{"formula": "intermetallic Au6CuIn3", "sg": "R-3", "xc": "BEEF-vdW", "density of states within about 0.4 eV of the Fermi level [states/eV per atom]": 0.311}
{"formula": "alabandite (MnS)", "xc": "r2SCAN", "density of states within about 0.4 eV of the Fermi level [states/eV per atom]": 0.154, "spin polarisation near the Fermi level [%]": 56.02, "shear modulus (Hill average) [GPa]": 45.36, "Young's modulus (Hill average) [GPa]": 113.5, "elastic constant C11 [GPa]": 131.5, "elastic constant C12 [GPa]": 48.15, "experiment": "C11 = 143 GPa (NaCl structure), C12 = 74 GPa (NaCl structure)"}
{"formula": "Cu2Al3", "sg": "P-3m1", "xc": "HSEsol", "density of states within about 0.4 eV of the Fermi level [states/eV per atom]": 0.207}
{"formula": "intermetallic PtAg3", "sg": "Pm-3m", "case": "Bi_Pt defect, site fraction 1/8", "xc": "MS1", "density of states within about 0.4 eV of the Fermi level [states/eV per atom]": 0.292}
{"formula": "lanthanum copper oxide La2Cu2O5", "sg": "Pbam", "case": "As_Cu defect, site fraction 1/8", "xc": "optB88-vdW", "density of states within about 0.4 eV of the Fermi level [states/eV per atom]": 0.198}
{"formula": "intermetallic Sc2Pt9Zn", "sg": "P4/mmm", "case": "H_i⁰ defect, 24-atom supercell", "xc": "r2SCAN", "density of states within about 0.4 eV of the Fermi level [states/eV per atom]": 0.590}
{"formula": "potassium sodium nickel oxide KNa2NiO2", "sg": "I4/mmm", "xc": "PBEsol", "density of states within about 0.4 eV of the Fermi level [states/eV per atom]": 0.453, "spin polarisation near the Fermi level [%]": -97.55, "largest spin moment on one atom [μB]": 0.728}
{"formula": "AlB2-type VB2", "sg": "P6/mmm", "case": "La_V defect, site fraction 1/8", "xc": "LDA", "density of states within about 0.4 eV of the Fermi level [states/eV per atom]": 0.483}